Computed values

Crystal	Symmetry	Method	Magnetization M [μ_B/atom]
Li2ScAl	Fm-3m	PBE	0.00
LaKGeS4	P21, #4	r2SCAN+rVV10	0.00
LiRu3Si2	I4/mmm	r2SCAN	0.00
Tl2Lu3AsSe4	R-3m	r2SCAN+rVV10	0.00
Li7Ni2N3	P6/mmm	r2SCAN	0.00
AlZnPSe	Pmn21, #31	r2SCAN	0.00
HfLaCsO4	Pnma, #62	HSEsol	0.00
ZnSn2Cl6	R3	r2SCAN+rVV10	0.00
NiZnLa2O5	Ima2, #46	r2SCAN+U	0.00
Rh2Sr	Fd-3m, #227	r2SCAN	0.17
TaBaN2	P4/nmm, #129	r2SCAN	0.00
ScLiS2	R-3m, #166	r2SCAN+rVV10	0.00
KZrS2	R-3m	r2SCAN	0.00
CrFeLi2O4	R-3m, #166	r2SCAN+U	0.00
Cs2Na2Te	P63/mmc	PBE	0.00
Cd2CaAs2	P-3m1, #164	PBE	0.00